Calculated properties

Compound  Space group  Case  Functional  Remark  Result
Fe6CoSi  R-3m  (10-11) surface  r²SCAN  -  γ_surf 2.39 J/m2
CuZn2GaTe4  I-42m  Mg_{Ga}  the study of a defect (r2SCAN, against HSE06's band edges)  -  defect formation energy E_f (EF at midgap, most favorable chemical potentials) -0.01 eV
cubic Laves phase YIr2(210) surface  -  -  r²SCAN  -  γ_surf 2.21 J/m2
Ba5Pd2  C2/c  -  r²SCAN  -  density 4.97 g/cm3; decomposition energy ΔEd (compound minus competing phases) 32 meV atom⁻¹; crystal binding energy relative to isolated atoms 2.99 eV per atom; DOS(EF) 0.64 per eV per atom
Cu2CdGeTe2S2  Pmn2_1  -  r²SCAN  -  atomic volume 23.9 Å³ per atom
Mn2AlCr3Se8  R-3m  -  r2SCAN+rVV10  -  largest atom-resolved magnetic moment 4.22 Bohr magnetons; volume magnetization μ0M 0.74 T; energetic preference for ferromagnetism over the lowest-lying alternative ordering 2 meV per magnetic atom
YMg8Cu4(210) surface  I4/mmm  -  r²SCAN  -  γ_surf 1.07 J/m2
Cu2MgSiS4  Pmn21  interstitial O  the study of a defect (r2SCAN, against HSE06's band edges)  -  defect formation energy E_f (EF at midgap, most favorable chemical potentials) 2.83 eV; energy to form the interstitial from its elemental reservoir at a mid-gap Fermi level -1.26 eV
C2S2F4  Pbca  Sb_{S}  r2SCAN+rVV10, against HSE06's band edges  relaxed again to a volume 10% smaller than its try's  donor ionization energy 3.66 eV; acceptor level above the VBM 3.80 eV; distance of the deepest charge transition level from the closer band edge 0.90 eV; defect emission peak energy 3.38 eV; classical energy barrier to non-radiative capture at the defect 6.83 eV
Zr4MnBi2  I4/mcm  -  r²SCAN  -  largest atom-resolved magnetic moment 2.65 Bohr magnetons; volume magnetization μ0M 0.00 T; spin polarization ratio at the Fermi energy (absolute value) 0.00 %; energetic preference for ferromagnetism over the lowest-lying alternative ordering -25 meV per magnetic atom
BaY2S4  Pnma  -  r²SCAN  -  rigidity modulus 35 GPa; Young modulus 88 GPa
Sr5Al3F19  I4/m  (121) surface  r²SCAN  -  γ_surf 0.68 J/m2